Computed values

- amorphous Al3O3N, reaction Al-N + NH3 → Al-NH2 + H-N of one molecule with one Al-N bond, at one 1.91 Å bond picked as typical, with the attacked Al bonded to 1 O and 3 N, and the leaving N to 4 Al at angles of 87°, 113° and 114° to the bond, in the product: r²SCAN+rVV10 (remark: a learned potential made the glass; other bonds change too; the attacked bond doesn't fully break) distance from the attacked Al to the leaving N 2.06 Å, distance from the attacked Al to the molecule's N 1.93 Å, distance from the molecule's N to the transferred H 3.45 Å, distance from the leaving N to the transferred H 1.05 Å